Relaxed structures from a DFT study of Ga on Si's site near the interface of amorphous SiO2 on amorphous InGaZnO4 (model 2)

They can include metastable forms and reference structures, such as a clean host or a free molecule. Learned potentials proposed many of the starting structures, and made any amorphous part.

A periodic cell (Ga21In20O150Si34Zn20, charge +1), relaxed in r2SCAN:
245
Lattice="11 0 0 0 11 0 0 0 26.7144" pbc="T T T"
In 8.393 5.761 0.046
In 0.008 9.071 0.091
Zn 9.033 1.208 0.23
O 6.991 1.469 0.165
O 3.543 9.07 0.201
O 7.257 3.957 0.543
Zn 10.749 3.555 0.618
O 6.733 6.91 0.75
Zn 5.891 0.169 0.939
O 6.803 9.488 0.925
O 9.742 10.604 1.049
Ga 2.571 10.534 1.153
Zn 2.664 7.585 1.258
O 9.761 7.892 1.357
Zn 2.376 2.562 1.708
O 3.957 6.252 1.688
O 4.254 0.08 1.824
O 9.564 2.441 1.812
O 1.45 9.207 1.854
O 1.046 4.087 2.027
O 9.098 5.359 2.076
O 1.649 0.869 2.231
In 8.466 9.25 2.3
Zn 10.714 6.584 2.351
Zn 10.568 0.759 2.478
In 7.897 3.452 2.582
In 5.729 6.658 2.578
O 1.501 6.856 2.934
O 3.528 3.318 2.988
In 2.833 5.246 3.175
O 6.622 2.025 3.408
O 7.472 7.646 3.463
Ga 4.596 10.264 3.476
O 6.763 5.075 3.629
O 8.978 10.858 3.562
Ga 1.629 8.604 3.664
O 3.542 8.772 3.722
In 0.059 3.618 3.785
Ga 8.505 5.996 3.822
O 6.404 10.194 3.772
Zn 4.82 2.391 4.022
Zn 1.933 0.87 4.326
O 0.14 1.636 4.256
O 9.148 4.072 4.398
O 4.441 6.25 4.405
O 10.082 6.74 4.422
O 3.889 0.616 4.527
Ga 7.351 0.689 4.474
O 0.899 10.029 4.649
O 1.541 4.658 5.064
Zn 6.913 8.663 5.132
Zn 10.083 0.031 5.185
Ga 5.739 5.14 5.313
Ga 3.728 7.707 5.445
O 1.798 7.786 5.542
O 4.579 3.636 5.608
O 8.674 1.32 5.689
O 5.057 8.998 5.959
Ga 2.764 3.638 6.111
In 0.242 6.33 6.13
O 6.648 6.729 6.114
O 8.38 9.554 6.063
O 6.225 0.954 6.23
O 2.306 1.829 6.21
In 9.049 3.273 6.415
O 7.051 4.221 6.383
In 4.365 0.019 6.525
Ga 1.105 9.471 6.485
O 10.99 10.978 6.936
O 3.975 6.663 7.016
O 9.546 5.32 7.104
Zn 6.141 2.704 7.24
Zn 7.89 0.402 7.338
Ga 7.739 5.798 7.309
O 2.708 9.889 7.261
Ga 0.883 1.508 7.4
O 10.877 3.034 7.44
O 10.88 8.319 7.447
Zn 5.567 7.721 7.496
Ga 9.056 8.829 7.584
O 2.796 4.104 7.88
O 8.01 2.291 8.124
O 1.066 6.085 8.176
Ga 2.965 5.956 8.354
O 8.194 7.399 8.352
O 4.434 0.624 8.573
Zn 0.066 4.477 8.743
Zn 3.366 2.504 8.845
O 8.373 10.123 8.77
O 5.378 3.069 8.97
O 7.181 5.233 9.041
O 5.418 8.758 9.021
O 1.698 1.444 9.051
Ga 0.661 7.811 9.233
In 3.532 9.708 9.183
O 2.57 7.74 9.534
Ga 8.599 2.68 9.816
O 4.153 5.744 9.796
Ga 8.707 6.149 9.809
Ga 5.647 4.651 9.904
O 0.496 9.571 10.027
Zn 9.812 10.556 10.046
O 9.979 1.493 10.101
O 9.479 4.364 10.148
O 10.318 7.055 10.22
In 7.004 8.902 10.318
In 5.274 1.316 10.441
Ga 0.705 1.973 10.492
O 3.696 2.646 10.816
O 1.045 3.811 10.76
O 7.336 2.109 11.069
Ga 3.695 7.064 11.132
O 3.486 10.596 11.055
O 7.873 7.087 11.17
O 6.079 10.59 11.297
O 8.71 9.707 11.512
Ga 2.733 3.925 11.635
O 5.892 4.719 11.723
In 1.56 10.1 11.741
O 5.309 7.854 11.833
Zn 10.566 4.622 11.91
O 0.917 1.094 12.069
O 2.984 5.677 12.235
In 9.649 7.928 12.251
O 2.711 8.257 12.264
In 7.583 0.342 12.478
Zn 6.91 3.359 12.636
O 10.821 6.284 12.775
In 6.685 6.379 12.773
In 4.385 9.619 12.767
Zn 1.478 7.051 13.217
O 0.316 9.024 13.296
O 6.157 1.82 13.45
O 2.578 3.401 13.389
O 8.086 4.697 13.443
O 10.33 3.416 13.543
O 9.01 0.703 13.802
O 8.179 7.54 13.81
O 2.441 10.473 13.78
In 0.95 2.073 13.884
O 5.644 10.463 14.15
In 3.447 5.049 14.283
O 5.263 6.206 14.38
Si 9.159 4.059 14.515
Si 1.143 9.835 14.484
Si 5.609 0.979 14.741
O 0.173 0.06 14.968
O 2.172 6.501 15.089
Si 9.526 10.968 15.116
O 4.143 1.5 15.194
Si 8.187 8.073 15.346
O 8.967 9.478 15.282
O 8.281 2.996 15.368
O 9.838 5.004 15.636
O 4.029 8.223 15.6
O 1.659 2.481 15.71
Si 5.301 7.22 15.69
O 6.613 8.12 15.762
O 1.443 8.906 15.754
O 6.594 1.143 16.024
Si 3.18 2.387 16.13
O 3.91 3.951 16.139
Si 2.528 7.761 16.088
O 9.186 0.777 16.457
Si 7.985 1.852 16.471
O 8.906 7.21 16.472
O 5.097 6.2 16.926
Si 9.469 5.793 17.023
Si 4.673 4.725 17.423
O 3.201 1.903 17.65
O 2.567 7.55 17.665
O 8.266 5.052 17.84
O 5.946 3.882 17.856
O 7.994 2.418 17.976
O 10.7 6.013 17.994
O 0.783 0.784 18.417
Si 7.441 3.84 18.498
O 3.646 4.819 18.632
Si 2.076 1.743 18.799
O 1.486 3.156 19.282
Si 2.585 7.948 19.25
O 9.846 9.86 19.275
O 3.084 9.469 19.504
Si 10.876 0.091 19.587
Ga 10.819 6.463 19.761
O 1.18 7.658 19.923
O 2.963 1.059 19.97
O 3.665 7.022 20.015
O 7.418 3.872 20.112
Si 3.824 5.433 20.134
O 9.97 1.2 20.386
O 9.526 7.509 20.495
Si 9.248 9.065 20.612
O 0.988 10.536 20.641
Si 2.592 10.602 20.556
Si 1.339 3.903 20.715
O 0.124 4.933 20.71
O 5.312 5.246 20.662
O 7.652 9.227 20.972
O 2.735 4.69 21.05
Si 6.534 4.468 21.339
Si 9.428 0.661 21.826
O 1.213 2.712 21.823
O 9.811 10.046 21.859
O 7.805 0.66 21.995
O 3.173 10.503 22.04
O 7.372 5.503 22.228
O 5.883 3.298 22.255
Si 7.245 10.134 22.27
O 5.657 9.996 22.399
O 10.108 1.559 22.982
Si 4.376 10.684 23.073
Si 0.558 2.25 23.202
O 4.802 1.196 23.434
O 9.619 4.992 23.426
O 8.843 7.43 23.406
Si 8.275 5.905 23.5
Si 5.298 2.708 23.617
O 7.847 9.772 23.751
O 1.434 1.208 24.103
O 0.542 3.51 24.212
O 3.966 3.474 24.213
O 0.937 6.05 24.308
Si 8.879 8.704 24.398
Si 10.803 4.902 24.487
O 3.898 9.985 24.45
O 6.458 2.859 24.762
O 7.534 5.658 24.897
O 3.209 7.399 24.85
O 10.306 9.238 24.884
Si 2.045 6.419 25.421
Si 4.008 8.701 25.407
O 5.587 8.346 25.482
Si 1.228 1.294 25.706
Si 3.47 3.584 25.741
O 8.184 8.194 25.816
O 10.246 4.915 26.045
O 2.737 5.007 25.97
O 10.805 1.867 26.232
O 2.399 2.402 26.301
O 1.535 10.842 26.348
Si 6.367 2.929 26.376
O 1.29 7.194 26.631
Si 6.756 8.259 26.557
O 4.768 3.218 26.697

A periodic cell (Ga21In20O150Si34Zn20, charge -1), relaxed in r2SCAN:
245
Lattice="11 0 0 0 11 0 0 0 26.7144" pbc="T T T"
In 8.421 5.791 0.075
In 10.998 9.057 0.07
Zn 9.044 1.186 0.234
O 6.997 1.474 0.158
O 3.539 9.063 0.188
O 7.266 3.969 0.546
Zn 10.751 3.54 0.623
O 6.737 6.922 0.752
O 6.799 9.497 0.92
Zn 5.907 0.191 0.976
O 9.75 10.572 1.003
Ga 2.559 10.527 1.14
Zn 2.666 7.572 1.251
O 9.746 7.839 1.314
Zn 2.382 2.555 1.725
O 3.966 6.25 1.692
O 4.247 0.071 1.811
O 9.561 2.429 1.804
O 1.444 9.19 1.838
O 1.044 4.082 2.029
O 9.097 5.344 2.093
O 1.644 0.863 2.191
In 8.492 9.249 2.271
Zn 10.715 6.579 2.36
Zn 10.578 0.739 2.456
In 7.903 3.447 2.587
In 5.732 6.667 2.586
O 1.497 6.84 2.948
O 3.556 3.333 2.969
In 2.843 5.245 3.185
O 6.615 2.01 3.374
O 7.476 7.649 3.46
Ga 4.577 10.269 3.473
O 8.945 10.83 3.549
O 6.76 5.074 3.636
Ga 1.634 8.596 3.652
O 3.542 8.764 3.715
In 0.06 3.612 3.79
Ga 8.501 5.995 3.833
O 6.377 10.195 3.768
Zn 4.827 2.394 4.027
Zn 1.925 0.842 4.286
O 0.162 1.645 4.265
Ga 7.37 0.676 4.442
O 9.15 4.081 4.405
O 4.442 6.26 4.413
O 10.073 6.75 4.432
O 3.872 0.628 4.506
O 0.923 10.021 4.632
O 1.542 4.644 5.077
Zn 6.894 8.683 5.118
Zn 10.091 0.095 5.159
Ga 5.734 5.141 5.322
Ga 3.723 7.715 5.454
O 1.796 7.778 5.548
O 4.567 3.647 5.598
O 8.642 1.352 5.66
O 5.039 9.009 5.966
Ga 2.764 3.622 6.13
In 0.246 6.329 6.126
O 6.65 6.73 6.115
O 8.32 9.571 6.096
O 6.186 0.962 6.234
O 2.357 1.804 6.275
In 9.046 3.255 6.419
O 7.044 4.221 6.394
In 4.318 0.062 6.519
Ga 1.091 9.48 6.472
O 10.985 10.971 6.94
O 3.978 6.669 7.026
O 9.55 5.311 7.117
Zn 7.871 0.393 7.298
Zn 6.157 2.689 7.259
Ga 7.737 5.793 7.31
O 2.696 9.879 7.263
Ga 0.89 1.486 7.413
O 10.896 3.026 7.427
O 10.868 8.317 7.44
Zn 5.574 7.737 7.487
Ga 9.047 8.836 7.58
O 2.799 4.114 7.893
O 8.045 2.277 8.129
O 1.064 6.091 8.178
O 8.193 7.4 8.347
Ga 2.966 5.956 8.357
O 4.424 0.609 8.585
Zn 0.041 4.485 8.711
O 8.369 10.124 8.782
Zn 3.341 2.501 8.857
O 5.392 3.058 8.986
O 7.181 5.238 9.049
O 5.414 8.732 9.042
O 1.675 1.422 9.08
Ga 0.654 7.811 9.224
In 3.538 9.705 9.177
O 2.566 7.74 9.542
Ga 8.601 2.685 9.813
O 4.155 5.747 9.803
Ga 8.706 6.159 9.804
Ga 5.643 4.64 9.899
O 0.493 9.566 10.03
Zn 9.821 10.564 10.031
O 9.485 4.372 10.145
O 9.968 1.498 10.154
O 10.316 7.059 10.218
In 7.024 8.927 10.299
In 5.272 1.333 10.424
Ga 0.701 1.978 10.513
O 3.682 2.63 10.838
O 1.044 3.81 10.791
O 7.345 2.126 11.082
Ga 3.689 7.067 11.134
O 3.484 10.578 11.061
O 7.87 7.101 11.165
O 6.086 10.606 11.292
O 8.722 9.716 11.516
Ga 2.738 3.913 11.65
O 5.892 4.726 11.725
In 1.559 10.099 11.74
O 5.298 7.855 11.85
Zn 10.576 4.651 11.906
O 0.919 1.091 12.091
O 2.986 5.674 12.239
In 9.655 7.924 12.243
O 2.699 8.251 12.276
In 7.607 0.365 12.448
Zn 6.905 3.368 12.64
O 10.795 6.286 12.821
In 6.68 6.392 12.763
In 4.382 9.62 12.765
Zn 1.465 7.042 13.213
O 0.306 9.043 13.298
O 2.57 3.414 13.414
O 6.171 1.819 13.458
O 10.317 3.414 13.545
O 8.073 4.707 13.463
O 8.999 0.695 13.819
O 8.163 7.561 13.805
O 2.442 10.474 13.791
In 0.945 2.086 13.893
O 5.624 10.462 14.162
In 3.446 5.063 14.285
O 5.269 6.207 14.386
Si 9.155 4.063 14.52
Si 1.141 9.838 14.486
Si 5.61 0.978 14.74
O 0.17 0.058 14.984
O 2.168 6.498 15.103
Si 9.524 10.963 15.129
O 4.148 1.514 15.194
Si 8.18 8.073 15.345
O 8.968 9.474 15.309
O 8.274 2.996 15.373
O 9.841 4.989 15.65
O 4.024 8.224 15.593
O 1.654 2.466 15.725
Si 5.299 7.225 15.69
O 6.607 8.13 15.768
O 1.438 8.904 15.755
O 6.59 1.138 16.031
Si 3.179 2.392 16.132
O 3.906 3.959 16.143
Si 2.525 7.762 16.094
O 9.182 0.779 16.467
Si 7.98 1.852 16.474
O 8.887 7.192 16.462
O 5.101 6.205 16.927
Si 9.476 5.791 17.031
Si 4.67 4.732 17.426
O 3.215 1.91 17.652
O 2.589 7.562 17.668
O 8.269 5.048 17.846
O 5.944 3.889 17.858
O 7.983 2.417 17.98
O 10.704 6.031 17.99
O 0.803 0.778 18.421
Si 7.439 3.843 18.502
O 3.646 4.826 18.634
Si 2.087 1.749 18.803
O 1.493 3.159 19.277
Si 2.584 7.951 19.264
O 9.87 9.849 19.27
O 3.099 9.475 19.514
Si 10.893 0.081 19.591
Ga 10.828 6.487 19.766
O 1.169 7.695 19.895
O 2.984 1.067 19.968
O 3.695 7.036 20.001
O 7.411 3.87 20.117
Si 3.819 5.45 20.136
O 9.976 1.194 20.373
O 9.5 7.492 20.491
Si 9.251 9.047 20.6
Si 2.604 10.612 20.556
Si 1.322 3.925 20.704
O 0.104 4.936 20.693
O 5.303 5.233 20.673
O 1.004 10.556 20.658
O 7.652 9.242 20.948
O 2.722 4.71 21.042
Si 6.523 4.454 21.347
Si 9.436 0.654 21.813
O 1.213 2.725 21.812
O 9.81 10.039 21.848
O 7.814 0.67 21.984
O 3.187 10.527 22.041
O 5.877 3.266 22.245
O 7.348 5.472 22.264
Si 7.258 10.139 22.251
O 5.668 10.004 22.383
O 10.118 1.552 22.97
Si 4.39 10.681 23.075
Si 0.563 2.252 23.188
O 9.616 4.995 23.433
O 8.808 7.427 23.391
O 4.824 1.182 23.472
Si 8.265 5.898 23.521
Si 5.311 2.7 23.626
O 7.856 9.781 23.735
O 1.445 1.214 24.088
O 0.538 3.506 24.204
O 3.978 3.47 24.209
O 0.944 6.038 24.3
Si 8.879 8.701 24.382
O 3.903 9.963 24.434
Si 10.802 4.898 24.489
O 6.475 2.875 24.76
O 3.214 7.386 24.836
O 7.551 5.662 24.93
O 10.321 9.197 24.85
Si 2.051 6.409 25.413
Si 4.009 8.689 25.404
O 5.587 8.333 25.475
Si 1.238 1.289 25.695
Si 3.479 3.576 25.739
O 8.178 8.219 25.805
O 10.258 4.909 26.049
O 2.747 4.999 25.96
O 10.817 1.862 26.22
O 2.411 2.396 26.287
O 1.547 10.83 26.314
Si 6.384 2.939 26.377
O 1.296 7.182 26.619
Si 6.756 8.268 26.555
O 4.781 3.219 26.689

A periodic cell (Ga21In20O150Si34Zn20, net moment 1 μB), relaxed in r2SCAN:
245
Lattice="11 0 0 0 11 0 0 0 26.7144" pbc="T T T"
In 8.398 5.761 0.054
In 10.996 9.064 0.091
Zn 9.027 1.201 0.234
O 6.982 1.464 0.162
O 3.538 9.076 0.194
O 7.254 3.954 0.547
Zn 10.748 3.548 0.621
O 6.736 6.907 0.75
Zn 5.887 0.163 0.939
O 6.796 9.481 0.928
O 9.726 10.592 1.038
Ga 2.56 10.534 1.15
Zn 2.666 7.581 1.251
O 9.755 7.873 1.351
Zn 2.382 2.567 1.714
O 3.963 6.254 1.69
O 4.249 0.078 1.819
O 9.559 2.435 1.805
O 1.44 9.204 1.849
O 1.042 4.09 2.027
O 9.092 5.349 2.082
O 1.649 0.875 2.213
In 8.474 9.249 2.294
Zn 10.717 6.573 2.35
Zn 10.59 0.765 2.455
In 7.903 3.449 2.587
In 5.732 6.661 2.581
O 1.497 6.849 2.945
O 3.534 3.33 2.991
In 2.84 5.253 3.181
O 6.624 2.025 3.409
O 7.474 7.649 3.464
Ga 4.589 10.269 3.473
O 6.764 5.076 3.634
O 8.97 10.858 3.566
Ga 1.62 8.6 3.655
O 3.531 8.78 3.726
In 0.068 3.62 3.792
Ga 8.505 5.996 3.826
O 6.396 10.193 3.766
Zn 4.824 2.402 4.025
Zn 1.935 0.868 4.305
O 0.153 1.649 4.272
O 9.153 4.069 4.403
O 4.444 6.261 4.409
O 10.077 6.74 4.428
O 3.889 0.625 4.519
Ga 7.348 0.682 4.471
O 0.886 10.026 4.64
O 1.544 4.657 5.076
Zn 6.903 8.668 5.129
Zn 10.1 0.065 5.162
Ga 5.738 5.144 5.317
Ga 3.724 7.719 5.447
O 1.793 7.791 5.544
O 4.579 3.645 5.611
O 8.674 1.316 5.684
O 5.05 9.009 5.963
Ga 2.768 3.636 6.124
In 0.244 6.329 6.13
O 6.645 6.728 6.117
O 8.354 9.559 6.076
O 6.224 0.957 6.228
O 2.341 1.821 6.243
In 9.058 3.27 6.419
O 7.057 4.219 6.382
In 4.345 0.044 6.521
Ga 1.096 9.473 6.478
O 10.985 10.985 6.925
O 3.971 6.674 7.018
O 9.549 5.318 7.109
Zn 6.151 2.704 7.249
Zn 7.883 0.391 7.333
Ga 7.74 5.794 7.309
O 2.698 9.892 7.259
Ga 0.894 1.502 7.404
O 10.893 3.034 7.437
O 10.872 8.324 7.444
Zn 5.569 7.728 7.494
Ga 9.048 8.828 7.582
O 2.799 4.115 7.89
O 8.033 2.283 8.118
O 1.066 6.092 8.177
O 8.187 7.397 8.347
Ga 2.967 5.963 8.357
O 4.436 0.615 8.572
Zn 0.075 4.477 8.743
O 8.371 10.119 8.777
Zn 3.354 2.506 8.851
O 5.392 3.062 8.977
O 7.187 5.227 9.042
O 5.415 8.749 9.03
O 1.689 1.427 9.063
Ga 0.657 7.812 9.229
In 3.534 9.71 9.177
O 2.569 7.742 9.535
Ga 8.604 2.682 9.812
O 4.166 5.755 9.793
Ga 8.71 6.151 9.804
Ga 5.649 4.644 9.901
O 0.496 9.571 10.025
Zn 9.813 10.554 10.046
O 9.975 1.491 10.119
O 9.486 4.366 10.145
O 10.315 7.059 10.213
In 7.007 8.906 10.318
In 5.275 1.327 10.43
Ga 0.704 1.971 10.499
O 3.69 2.639 10.825
O 1.045 3.809 10.764
O 7.345 2.116 11.072
Ga 3.697 7.067 11.131
O 3.485 10.591 11.053
O 7.872 7.085 11.166
O 6.081 10.6 11.293
O 8.712 9.704 11.516
Ga 2.735 3.918 11.64
O 5.894 4.72 11.723
In 1.56 10.099 11.739
O 5.31 7.858 11.837
Zn 10.574 4.64 11.91
O 0.918 1.093 12.079
O 2.99 5.675 12.229
In 9.654 7.917 12.248
O 2.71 8.255 12.268
In 7.594 0.35 12.464
Zn 6.913 3.362 12.635
O 10.806 6.282 12.808
In 6.684 6.382 12.769
In 4.383 9.624 12.762
Zn 1.471 7.045 13.207
O 0.312 9.037 13.291
O 2.566 3.411 13.398
O 6.166 1.819 13.452
O 10.321 3.413 13.542
O 8.079 4.702 13.456
O 9.005 0.695 13.809
O 8.167 7.551 13.806
O 2.442 10.475 13.784
In 0.945 2.079 13.889
O 5.635 10.463 14.153
In 3.443 5.055 14.281
O 5.262 6.21 14.38
Si 9.159 4.061 14.519
Si 1.142 9.836 14.482
Si 5.61 0.979 14.738
O 0.171 0.059 14.975
O 2.17 6.499 15.094
Si 9.525 10.962 15.122
O 4.146 1.508 15.19
Si 8.181 8.071 15.345
O 8.97 9.472 15.296
O 8.279 2.994 15.371
O 9.843 4.992 15.645
O 4.025 8.226 15.6
O 1.656 2.47 15.717
Si 5.298 7.224 15.688
O 6.608 8.127 15.764
O 1.439 8.904 15.751
O 6.592 1.14 16.026
Si 3.179 2.388 16.13
O 3.908 3.955 16.139
Si 2.524 7.76 16.088
O 9.183 0.774 16.461
Si 7.983 1.85 16.472
O 8.889 7.194 16.465
O 5.097 6.203 16.925
Si 9.476 5.791 17.027
Si 4.674 4.727 17.421
O 3.21 1.905 17.65
O 2.57 7.554 17.665
O 5.95 3.888 17.849
O 8.277 5.046 17.85
O 7.989 2.414 17.978
O 10.707 6.031 17.989
O 0.794 0.78 18.42
Si 7.442 3.839 18.499
O 3.652 4.818 18.633
Si 2.083 1.744 18.8
O 1.492 3.156 19.279
Si 2.587 7.949 19.252
O 9.86 9.852 19.274
O 3.088 9.471 19.503
Si 10.885 0.085 19.59
Ga 10.82 6.469 19.762
O 1.181 7.666 19.918
O 2.975 1.061 19.969
O 3.679 7.027 20.004
O 7.41 3.867 20.113
Si 3.824 5.438 20.134
O 9.975 1.197 20.381
O 9.521 7.501 20.5
Si 9.252 9.056 20.61
O 0.996 10.541 20.649
Si 2.597 10.605 20.554
Si 1.333 3.912 20.71
O 0.117 4.933 20.703
O 5.309 5.245 20.67
O 2.731 4.697 21.045
O 7.654 9.229 20.963
Si 6.53 4.464 21.343
Si 9.432 0.658 21.82
O 1.215 2.718 21.819
O 9.811 10.043 21.857
O 7.809 0.664 21.99
O 3.181 10.505 22.037
O 7.366 5.491 22.24
O 5.88 3.288 22.253
Si 7.254 10.134 22.261
O 5.664 10 22.391
O 10.111 1.558 22.976
Si 4.383 10.681 23.07
Si 0.559 2.251 23.195
O 4.805 1.191 23.442
O 9.617 4.99 23.429
O 8.834 7.427 23.403
Si 8.271 5.901 23.509
Si 5.299 2.704 23.619
O 7.85 9.774 23.745
O 1.435 1.208 24.097
O 0.542 3.508 24.209
O 3.966 3.471 24.211
O 0.937 6.046 24.306
Si 8.878 8.702 24.394
O 3.903 9.976 24.442
Si 10.802 4.899 24.487
O 6.458 2.86 24.763
O 3.206 7.397 24.846
O 7.537 5.657 24.908
O 10.308 9.225 24.878
Si 2.043 6.416 25.419
Si 4.005 8.698 25.407
O 5.583 8.336 25.483
Si 1.225 1.29 25.701
Si 3.467 3.58 25.739
O 8.18 8.202 25.813
O 10.249 4.91 26.046
O 2.739 5.005 25.965
O 10.801 1.862 26.225
O 2.396 2.401 26.294
O 1.53 10.837 26.337
Si 6.365 2.928 26.378
O 1.288 7.188 26.628
Si 6.755 8.255 26.557
O 4.765 3.216 26.694

A periodic cell (Ga21In20O150Si34Zn20, charge -1), relaxed in HSE06:
245
Lattice="11 0 0 0 11 0 0 0 26.7144" pbc="T T T"
In 8.355 5.685 0.025
O 6.946 1.416 0.124
O 3.538 9.068 0.149
In 10.991 9.052 0.067
Zn 9.016 1.16 0.194
O 7.229 3.902 0.531
Zn 10.717 3.521 0.62
O 6.74 6.872 0.731
Zn 5.87 0.101 0.913
O 6.807 9.438 0.912
O 9.741 10.567 0.981
Ga 2.548 10.533 1.125
Zn 2.677 7.581 1.228
O 9.786 7.877 1.354
O 9.501 2.401 1.75
Zn 2.349 2.577 1.721
O 3.98 6.269 1.705
O 4.237 0.039 1.805
O 1.46 9.186 1.823
O 0.992 4.079 2.035
O 9.063 5.336 2.045
O 1.642 0.869 2.175
Zn 10.726 6.546 2.323
In 8.505 9.244 2.259
Zn 10.559 0.755 2.425
In 7.898 3.428 2.584
In 5.748 6.657 2.577
O 1.506 6.838 2.938
O 3.519 3.352 2.973
In 2.861 5.27 3.19
O 6.606 2.027 3.395
O 7.471 7.642 3.444
Ga 4.561 10.274 3.479
O 8.924 10.82 3.532
O 6.762 5.074 3.627
Ga 1.634 8.594 3.637
O 3.532 8.771 3.728
In 0.084 3.625 3.829
Ga 8.501 5.987 3.787
O 6.355 10.196 3.776
Zn 4.802 2.401 4.022
O 0.144 1.649 4.226
Zn 1.907 0.834 4.276
Ga 7.359 0.668 4.422
O 9.151 4.057 4.367
O 4.446 6.268 4.409
O 10.078 6.7 4.402
O 3.86 0.627 4.518
O 0.917 10.013 4.619
Zn 10.084 0.101 5.138
O 1.542 4.659 5.079
Zn 6.885 8.68 5.11
Ga 5.736 5.144 5.311
Ga 3.713 7.718 5.451
O 1.784 7.785 5.537
O 8.619 1.338 5.645
O 4.56 3.668 5.585
O 5.03 9.005 5.969
Ga 2.765 3.638 6.132
In 0.243 6.35 6.104
O 6.631 6.715 6.121
O 8.311 9.559 6.095
O 6.167 0.958 6.251
O 2.329 1.834 6.256
In 9.013 3.24 6.381
O 7.044 4.215 6.384
In 4.319 0.048 6.525
Ga 1.091 9.49 6.462
O 10.994 10.983 6.913
O 3.942 6.685 7.027
O 9.541 5.305 7.076
Zn 7.857 0.382 7.286
Zn 6.154 2.688 7.263
Ga 7.731 5.784 7.301
O 2.693 9.882 7.265
Ga 0.875 1.505 7.398
O 10.854 3.022 7.378
O 10.863 8.332 7.432
Zn 5.549 7.726 7.488
Ga 9.04 8.829 7.574
O 2.8 4.129 7.888
O 8.04 2.273 8.121
O 1.035 6.095 8.155
O 8.199 7.382 8.323
Ga 2.938 5.967 8.36
O 4.399 0.606 8.59
Zn 10.928 4.523 8.612
O 8.358 10.108 8.775
Zn 3.313 2.519 8.874
O 5.382 3.066 8.986
O 7.158 5.252 9.038
O 5.408 8.733 9.042
O 1.638 1.464 9.071
Ga 0.629 7.815 9.221
In 3.534 9.692 9.175
O 2.535 7.732 9.537
Ga 8.591 2.682 9.804
O 4.139 5.759 9.8
Ga 8.673 6.174 9.804
Ga 5.625 4.652 9.894
O 0.467 9.563 10.039
Zn 9.796 10.561 10.035
O 9.467 4.378 10.114
O 9.95 1.496 10.164
O 10.282 7.072 10.208
In 7.003 8.948 10.296
In 5.275 1.347 10.395
Ga 0.679 1.973 10.528
O 3.695 2.631 10.848
O 1.035 3.776 10.867
O 7.336 2.129 11.076
Ga 3.657 7.048 11.147
O 3.448 10.532 11.057
O 7.832 7.118 11.158
O 6.068 10.627 11.264
O 8.685 9.713 11.513
Ga 2.728 3.88 11.685
O 5.902 4.737 11.713
In 1.532 10.079 11.743
Zn 10.562 4.642 11.907
O 5.256 7.85 11.863
O 0.909 1.075 12.1
In 9.618 7.925 12.239
O 2.983 5.645 12.251
O 2.66 8.225 12.274
In 7.575 0.366 12.44
Zn 6.883 3.366 12.64
O 10.755 6.292 12.797
In 6.649 6.399 12.758
In 4.336 9.603 12.758
Zn 1.423 7.032 13.223
O 0.277 9.03 13.293
O 2.574 3.401 13.449
O 6.166 1.803 13.458
O 10.294 3.387 13.548
O 8.049 4.683 13.495
O 8.942 0.616 13.837
O 8.127 7.555 13.797
O 2.413 10.445 13.786
In 0.933 2.084 13.891
O 5.576 10.453 14.134
In 3.43 5.062 14.295
O 5.248 6.2 14.387
Si 9.137 4.027 14.531
Si 1.11 9.82 14.481
Si 5.589 0.958 14.726
O 0.138 0.035 14.98
O 2.149 6.488 15.097
Si 9.499 10.909 15.141
O 4.139 1.512 15.185
Si 8.15 8.037 15.347
O 8.986 9.408 15.342
O 8.275 2.949 15.385
O 4.002 8.207 15.595
O 1.642 2.425 15.724
O 9.841 4.941 15.657
Si 5.277 7.215 15.69
O 1.416 8.885 15.745
O 6.578 8.129 15.761
O 6.569 1.096 16.016
Si 3.167 2.378 16.125
O 3.882 3.95 16.143
Si 2.503 7.749 16.088
O 8.807 7.108 16.449
O 9.149 0.721 16.477
Si 7.956 1.801 16.471
O 5.082 6.191 16.92
Si 9.464 5.747 17.028
Si 4.665 4.715 17.416
O 3.215 1.895 17.643
O 2.563 7.54 17.657
O 5.95 3.881 17.815
O 8.304 4.974 17.872
O 7.94 2.356 17.979
O 10.691 6.046 17.967
O 0.809 0.771 18.415
Si 7.425 3.792 18.492
O 3.664 4.801 18.64
Si 2.095 1.733 18.797
Si 2.58 7.932 19.247
O 9.876 9.847 19.246
O 1.51 3.143 19.276
O 3.09 9.458 19.479
Si 10.898 0.073 19.577
Ga 10.823 6.478 19.747
O 1.179 7.666 19.894
O 2.991 1.042 19.954
O 3.704 7.028 19.973
O 7.366 3.821 20.101
Si 3.819 5.445 20.131
O 9.981 1.184 20.355
O 9.504 7.496 20.464
Si 2.606 10.586 20.53
Si 9.254 9.046 20.57
O 1.007 10.542 20.64
Si 1.322 3.921 20.691
O 0.098 4.919 20.657
O 5.293 5.233 20.69
O 7.658 9.241 20.917
O 2.71 4.721 21.031
Si 6.509 4.432 21.334
Si 9.441 0.645 21.791
O 1.212 2.734 21.809
O 9.812 10.033 21.818
O 7.823 0.656 21.972
O 3.2 10.474 22.007
O 5.864 3.256 22.241
O 7.366 5.444 22.222
Si 7.277 10.124 22.23
O 5.689 9.995 22.361
O 10.119 1.543 22.945
Si 4.399 10.653 23.038
Si 0.557 2.249 23.175
O 4.796 1.163 23.426
O 9.613 4.978 23.421
O 8.803 7.399 23.375
Si 8.26 5.874 23.489
Si 5.286 2.675 23.605
O 7.871 9.754 23.71
O 1.433 1.21 24.076
O 3.957 3.443 24.19
O 0.523 3.494 24.197
O 0.933 6.021 24.299
Si 8.879 8.668 24.368
O 3.929 9.934 24.4
Si 10.79 4.885 24.482
O 6.442 2.831 24.746
O 3.209 7.373 24.811
O 7.521 5.626 24.88
O 10.314 9.158 24.851
Si 2.049 6.4 25.396
Si 4.011 8.669 25.378
O 5.584 8.297 25.475
Si 1.221 1.289 25.68
Si 3.46 3.562 25.716
O 8.175 8.176 25.784
O 2.756 4.996 25.937
O 10.229 4.893 26.032
O 10.8 1.852 26.199
O 2.382 2.403 26.271
O 1.541 10.836 26.301
Si 6.343 2.88 26.36
Si 6.762 8.218 26.541
O 1.306 7.173 26.603
O 4.751 3.188 26.668
